Calculated properties

According to PBE0-D3(BJ)//ωB97X-D3(BJ), the gas-phase ligand-exchange reaction TaH2(CH3O)3 + SiH4 → TaH3(CH3O)2 + SiH3OCH3 (remark: not checked against measurements) has an enthalpy change of the reaction at 298 K of 62.5 kJ mol⁻¹. At the r2SCAN-D4/SMD//B3LYP-D4 with no outer waters level, the aqueous conversion of [Sn(CH2N5)(CH3N5)(OH)] (distorted trigonal pyramidal, singlet, ligand bound by 2 ring N, protonated at ring N) to [Sn(CH2N5)(CH3N5)(OH)(H2O)] (seesaw, singlet, ligand bound by 2 ring N, protonated at ring N) (balanced by liquid water; ligand, in any protonation state: 5-aminotetrazolate) (remark: not checked against measurements) shows a ΔG⦵ at 25 °C of 24.3 kJ mol⁻¹. At the RPBE//rev-vdW-DF2 level, the reaction Zr(CH3)2Cp2* → Zr(CH3)Cp2* + CH3* on Si-terminated ZrSi2(021) (axes c < a < b) (remark: this method puts whole depositions too far uphill) shows a reaction energy with each species adsorbed separately of -0.58 eV. According to r²SCAN, a complex of an oxygen interstitial and an aluminum atom occupying an yttrium lattice site (O_i–Al_Y) in cubic Y2O3 [No. 206] (defect charge -2, Y site with CN = 6, host d(Y–O) = 2.25–2.33 Å) (remark: such values missed their lab check) has a ΔE_B(O 1s) w.r.t. perfect bulk (initial-state approx., 1 atom, 0.9 Å from defect center) of -1.18 eV, a ΔE_B(O 1s) w.r.t. perfect bulk (initial-state approx., 1 atom, 2.0 Å from defect center) of -0.36 eV, a mean initial-state O 1s binding energy shift of 2 atoms at 2.1 Å from the defect centre, relative to the pristine crystal of -0.31 eV, a ΔE_B(O 1s) w.r.t. perfect bulk (initial-state approx., 1 atom, 3.1 Å from defect center) of -0.70 eV, a mean initial-state O 1s binding energy shift of 2 atoms at 3.2 Å from the defect centre, relative to the pristine crystal of -0.76 eV and a ΔE_B(O 1s) w.r.t. perfect bulk (initial-state approx., 1 atom, 3.6 Å from defect center) of -1.00 eV. According to r2SCAN ΔSCF on r2SCAN+rVV10 geometries, a C atom (in C2H6AlO; bonded to 3 H and O) of the adsorbed product of the step O-AlMe2* + H2O2 → O-AlMe(OMe)* + H2O (earlier: AlMe3 monomer binds at O-H and loses Me as CH4) on hydroxylated (0001) surface of α-Al2O3 with a bridging OH density of 15.3 nm⁻² (θ = 0.73 nm⁻²) (remark: not checked against measurements; the product may have lower forms) has a C 1s BE shift from the vapor-phase AlMe3 value for C with bonds to 3 H and Al of 1.04 eV, an initial-state contribution to the C 1s core-level shift relative to C bonded to 3 H and Al in gas-phase AlMe3 of 1.35 eV and a ΔE_FS for C 1s relative to C bonded to 3 H and Al in gaseous AlMe3 of -0.31 eV. According to r2SCAN+rVV10, the reaction Si-N + HBr → Si-Br + H-N of one molecule with one Si-N bond in amorphous SiOCN with 11% H (modelled as Si40O40N18C10H14) (at one 1.75 Å bond picked for a low transition state and for a low product, with the attacked Si bonded to 2 O and 2 N, and the leaving N to 3 Si at angles of 125° and 126° to the bond, with the molecule beside it, before it reacts) (remark: the glass is a bond-switching model) has an interatomic distance from the attacked Si center to the leaving-group N of 1.75 angstrom, an internuclear distance r between the attacked silicon and the bromine of the attacking molecule of 5.96 angstrom, a Br–H distance (Br from the molecule, H the transferred atom) of 1.53 angstrom and a N(leaving)–H(transferred) distance of 6.45 angstrom. At the HSE06 ΔSCF on r2SCAN geometries level, an O atom (neighbours Ga at 1.81 Å (which has 4 O), Ga at 1.85 Å (4 O), Ga at 1.91 Å (4 O)) in amorphous indium-gallium oxide (1:2 In:Ga) (quenched, defect-free, sample ID 7) (remark: not checked against measurements; a learned potential made the glass) shows a XPS chemical shift ΔE_b of the O 1s level relative to its mean in the defect-free film of 0.42 eV. According to a mean-field microkinetic model on rev-vdW-DF2 (worse than guessing on published processes), thermal ALD of MoSi2 on Si-terminated tetragonal MoSi2(112) from Mo(N(CH3)2)4, then SiH3CH3 (doses: 10 Pa for 2 s then 100 Pa for 10 s, with 5 s purges) (remark: this model missed its lab check; growth from the precursor alone may be false; the model has no sink for the precursor's carbon, so any that stays limits growth; saturation is unsure, as dense layers rebuild the surface; unlimited, CVD-like growth from an endless supply of gas, off the film's composition, with solid Mo2C favoured) has a net GPC (Mo, 400 °C) of 5900 atoms/nm² and a net GPC (Si, 400 °C) of 1400 atoms/nm². According to r²SCAN, a complex of the hydrogen interstitial and a germanium atom occupying a silicon lattice site (H_i–Ge_Si) in β-Si3N4 (total magnetic moment 1 μB for q = -2 and 0 μB for q = -3, metastable configuration at q = -3) (remark: it has rearranged away from the named sites; one charge is never the lowest (negative U); the pair isn't bound at some charges; one charge would lose its carrier to a band; such energies were too low in their lab check) has an E_abs for electron photoemission to the conduction band from q = -3 (vertical) of 0.93 eV and a vertical transition energy for radiative hole capture, initial charge state -3 of 4.06 eV. At the GGA-PBEsol level, Sc-doped tetragonal (P42/nmc) ZrO2 with Sc on 12.5% of cation sites and compensating vacancies on 3.12% of O sites (in-plane lattice fixed to the polar phase's (001) plane at 0% biaxial strain, most stable orientation of this phase, one Zr28Sc4O62 special quasirandom structure) (remark: the same calculation in r2SCAN+rVV10 missed its lab check) shows a ⟨ε^S⟩, static relative permittivity of 41.3, a static ε^S_33 in the film frame, with the fourfold axis in the film plane of 50.1, a smallest eigenvalue of the static ε_r tensor at zero strain change of 21.8, an ε_2^S (static, ε_1^S ≤ ε_2^S ≤ ε_3^S, principal values) of 43.0 and a largest principal static dielectric constant at fixed strain of 59.0. According to LAK on r2SCAN geometries, an In atom (neighbours O at 2.05, 2.07, 2.09, 2.18 and 2.24 Å; nearest metal Zn at 2.90 Å; 2.28 Å from the defect) at an O vacancy (charge +2; the missing O was bonded to 4 In; nearest metals In at 2.1 Å, In at 2.3 Å, In at 2.5 Å, In at 2.6 Å and In at 3.3 Å) in amorphous In-Zn oxide (In:Zn = 2:1) (remark: such values missed their lab check, which had only other elements; a learned potential made the glass) has a ¹¹⁵In quadrupolar coupling constant C_Q of -218 MHz and an asymmetry parameter η of the electric field gradient tensor of 0.12. According to LAK on r2SCAN geometries, an O atom (bonded to 2 In and 1 Ga; 3.40 Å from the defect) at an O vacancy holding two H (charge +2; as one H on metal and a hydroxyl; the missing O was bonded to 4 In; nearest metals In at 2.1 Å, In at 2.2 Å, In at 2.5 Å, In at 2.6 Å and Ga at 3.6 Å) in amorphous indium-gallium oxide (2:1 In:Ga) (remark: such values missed their lab check; a learned potential made the glass) has a ¹⁷O quadrupolar coupling constant C_Q of 4.80 MHz. At the r²SCAN level, a Ga atom (bonded to 4 O; 3.30 Å from the defect) at interstitial H (charge -1; as a hydroxyl; nearest metals Ga at 2.3 Å, In at 2.7 Å, In at 2.8 Å, In at 3.1 Å and Ga at 3.2 Å) in a-InGaZnO (In:Ga:Zn = 2:3:1) (remark: such values missed their lab check; a learned potential made the glass; it may ionize in a larger cell; metals trap two of the electrons, and in HSE06 such forms are almost never as stable as charge +1) shows a ⁷¹Ga quadrupole coupling constant (C_Q) of 18.9 MHz and an asymmetry parameter η of the electric field gradient tensor of 0.45. At the RPBE on rescaled r2SCAN geometries level, the H-O pair (interstitial H and interstitial O) in Nb [No. 229] (supercell of 108 sites, d(H–O) = 2.16 Å, 3 host neighbors in common, CN(H–Nb) = 4, CN(O–Nb) = 6) (remark: not checked against measurements) shows an E_b (positive if bound) of -0.386 eV. At the r2SCAN ΔSCF on r2SCAN+rVV10 geometries level, a C atom (bonded to 2 H and 2 C; one of 5 alike) of intact adsorbed (1,5-cyclooctadiene)(ethylcyclopentadienyl)iridium on Ir(111)-(2×2)-O (θ = 1/4, fcc sites) (θ = 0.98 nm⁻²) (remark: its lab check passed, but had no case like this; the hole is probably overscreened in this small cell; a charge-transfer final state, so the main line may lie higher) shows a C 1s BE (vs. E_F, one-point calibration to experiment) of 285.42 eV. According to LAK ΔSCF on r2SCAN geometries, a Si atom (bonded to 3 O at 1.63 to 1.65 Å and 1 N at 1.69 Å; bonded to the added N; 2.9 Å into the amorphous SiO2 from the electrode's outer plane) at interstitial N (2.0 Å into the amorphous SiO2 from the electrode's outer plane) in a stack of TaN(001)/a-SiO2/TaN(001) MIM structure with 4.0 added oxygen atoms per nm² (remark: atoms' shifts narrowly missed their lab check; one small model of the interface; atoms move off their sites; the shift's zero is unsure by a few tenths of an eV; the frozen core made Si's shifts 12% too large in test molecules) has a Si 2p CLS vs. the mean BE 3–5.5 Å from the metal in defect-free a-SiO2 of -1.62 eV. At the HSE06+rVV10 on r2SCAN+rVV10 geometries level, one Pb atom on free-standing monolayer 1H-MoSe2 with O in place of one Se of the upper face (remark: not checked against measurements; assumes that the spin changes freely) shows an activation energy for passing through the sheet from above, starting from the landing site of 4.67 eV and an E_a for penetration of the sheet from below, from the landing site of 4.31 eV. At the DD-r2SCAN level, a platinum atom occupying a germanium lattice site (PtGe) in rutile GeO2 (ground-state structure at each charge state q) (remark: the supercell may bias an open shell's anisotropy; not checked against measurements) shows a lowest eigenvalue of the elastic dipole tensor in charge state +1, with the Fermi level at the VBM (positive for lattice expansion) of 5.0 eV, a middle principal elastic dipole moment at charge +1, Fermi level at VBM (sign convention: positive expands the crystal) of 6.8 eV and a largest elastic dipole eigenvalue at charge +1, Fermi energy at the valence-band maximum (positive if the lattice expands) of 14.8 eV. According to LC-ωPBE-D3(BJ)/SMD//B3LYP-D4, the aqueous cleavage of the Si-As bond of SiF3-AsH2 (a cluster model of arsenic-doped silicon) by OH⁻ (3 further explicit waters, etchant at 1 mol/L, associative path) (remark: this method missed its lab check) has a Gibbs free energy of the reactant complex relative to the separated reactants at 25 °C of 36.4 kJ mol⁻¹, a G_rel of the 1st intermediate (adduct, T = 25 °C, referenced to separated reactants) of -66.7 kJ mol⁻¹, a Gibbs free energy change ΔG on going from the separated reactants to the second TS (Si–As scission) at 25 °C of -11.9 kJ mol⁻¹, a relative free energy of the bond-cleaved second intermediate bearing a new group on its center (25 °C, sum of isolated reactants set to zero) of -25.2 kJ mol⁻¹, a relative Gibbs energy of IM3 at 25 °C (bond broken, new group bound to the center, separated reactants = 0) of -13.4 kJ mol⁻¹ and a Gibbs free energy of the product complex relative to the separated reactants at 25 °C of -141.2 kJ mol⁻¹. At the r2SCAN+rVV10 level, a gain peak (mostly the O-H stretch of OH bonded to Si; the lower in wavenumber of 2 such) in the infrared difference spectrum (after less before, reacting groups only, field normal to the surface, 20 cm-1 line width) of the step Zn-O-H* + HfCl4 → Zn-O-HfCl3* + HCl (earlier: ZnMe2 binds at O-H and loses Me as CH4, then H2O replaces the grafted group's Me with OH, releasing CH4) on alpha-cristobalite SiO2 (101) surface carrying 4.9 × 10¹⁴ single silanols/cm² (1.6 nm² supercell) (remark: not checked against measurements; the product may have lower forms) shows a ΔI_IR gained per cell (equal-height single line) of 60 km/mol. At the DD-PBE0 on HSE06 geometries level, La on Zr's site next to Ti on Hf's site in HfZrO4 [Pc] (polar orthorhombic phase, Hf and Zr in alternate (001) planes, charge -2, spin 1/2, about C1 symmetry, nucleus: O with 1 Ti at 1.92 Å, 1 Hf at 2.03 Å and 1 La at 2.40 Å, 1.92 Å from the atom with the most spin) shows an isotropic ¹⁷O HFCC of 4.61 MHz, a uniaxial hyperfine constant b of the oxygen-17 nucleus (A∥ = a + 2b) of -1.23 MHz, a nuclear quadrupole coupling constant of ¹⁷O of 1.14 MHz and a ∫(ρ↑ − ρ↓) dV over the atom's Voronoi cell of 0.001 electrons. According to RPBE on r2SCAN geometries, vacancy-assisted chromium migration in Ru2Al3 intermetallic [No. 139] (substitutional on the Ru site, paired with V_Ru) (remark: not checked against measurements) has a binding energy of the solute–vacancy pair (positive values mean binding) of 0.02 eV. According to rev-vdW-DF2, an ordered monolayer of the thiol C11H24OS (R-SH → RS* + ½ H2, R = 11-hydroxyundecyl) on pristine (110) face of RuAl (remark: not checked against measurements; r2SCAN+rVV10's magnetism here may be an artefact; a small difference, which magnifies errors) has a reaction energy per additional molecule as coverage goes from 3.19 to 3.99 nm⁻² (negative if favourable) of -3.6 eV and a reaction energy per additional molecule as coverage goes from 3.99 to 5.32 nm⁻² (negative if favourable) of -2.7 eV. According to PBEsol on rescaled r2SCAN geometries, C trapped at a vacancy of N in TiAlN2 (titanium aluminum nitride) [No. 141] (C coordinated by 3 Al and 3 Ti) (remark: not checked against measurements) has an interstitial C–vacancy binding energy without zero-point correction (positive = attractive) of 6.34 eV and a trapping energy of interstitial carbon at the vacancy (positive if trapping is favourable, including r2SCAN zero-point energy) of 6.36 eV. According to HSE06 ΔSCF on r2SCAN geometries, a complex of the hydrogen interstitial and a tellurium atom occupying a phosphorus lattice site (H_i–Te_P) in 3C-GaP (charge 0, atom: Te with 4 Ga at 2.61 to 3.03 Å, part of the defect) (remark: such values missed their lab check, which had only other elements; one k-point can split like atoms by about 0.3 eV) has a Te 3d core-level binding energy shift relative to substitutional Te on the P site in charge state +1 of -0.68 eV. According to ωB97M-V//ωB97X-D3(BJ), the gas-phase ligand exchange Cu(dmap)2 + AlCl3 → Cu(dmap)Cl + Al(dmap)Cl2 (dmap: 1-dimethylamino-2-propoxide) has an Eckart tunnelling correction κ for the highest-energy TS at 100 °C of 1, an Eckart tunnelling correction κ for the highest-energy TS at 200 °C of 1, an Eckart tunnelling correction κ for the highest-energy TS at 300 °C of 1 and an Eckart tunnelling correction κ for the highest-energy TS at 400 °C of 1. According to r²SCAN, the Ni-H pair (Ni on Cu's site and interstitial H) in Cu [No. 225] (108-site supercell, pair separation 3.99 Å, 1 common host neighbor, H coordinated by 6 Cu) has a minimum H-Cu distance of 1.82 angstrom. According to HSE06 on r2SCAN+rVV10 geometries, Ce-substituted Zn0.67Mg0.33O in the zinc blende structure, 4.17% of cation sites, charge-balanced by empty cation sites (4.17% of cation sites) (0 GPa, Zn28Mg16Ce2O48 quasirandom supercell, single configuration) (remark: not checked against measurements) has an E − E_wz of 31.9 meV per formula unit. According to HSE06 on r2SCAN geometries, Ge on Ga's site at the threading edge (a-type) dislocation in GaN (gallium nitride) [No. 186] (Burgers vector 1/3⟨11-20⟩, line along [0001], glide plane (1-100), core structure: 8 ring, one defect per 10.4 Å of line) (remark: not checked against measurements) has a most stable charge state at the dislocation core with the Fermi level at mid-gap of 1 e, a lowest-formation-energy charge state in the bulk crystal, E_F at midgap of 1 e and an ε(+1/-1) − E_VBM,bulk at the core of 2.04 eV. At the HISS + one-dimensional multiphonon theory with HSE06 coupling level, a vacancy of O next to interstitial H in monoclinic HfO2 [P21/c] (on the O site with 3 Hf neighbours at a mean 2.08 Å, net spin 1 μB at charge +2 and 0 μB at charge +1, in a metastable form at charge +2) (remark: one charge is never the lowest (negative U); the pair isn't bound at some charges; the carrier changes its orbital on the way; the host also self-traps holes; such values missed their lab check badly, and real capture can be far faster) shows a hole capture cross section by direct multiphonon emission at room temperature for the defect in charge state +1 of 4.8e-18 cm². At the r²SCAN level, a complex of an yttrium atom occupying an aluminum lattice site and a beryllium atom occupying an aluminum lattice site (YAl–BeAl) in 2H-AlN (charge -1, atom: Be with 4 N at 1.74 to 2.03 Å, part of the defect) shows a net Bader charge on Be in the ground state of 1.70 e. According to optB88-vdW//rev-vdW-DF2, SiH3SiH2 adsorbed on Co/Si-terminated CoSi(100) precovered with 0.6 iPr-dad per nm² (1.56 nm² cell, iPr-dad: 1,4-diisopropyl-1,4-diazabutadiene) (remark: the same calculation in rev-vdW-DF2 missed its lab check on clean surfaces; the clean surface's cell may differ in width) has a change in adsorption energy relative to the clean surface (positive = weaker binding) of -0.21 eV.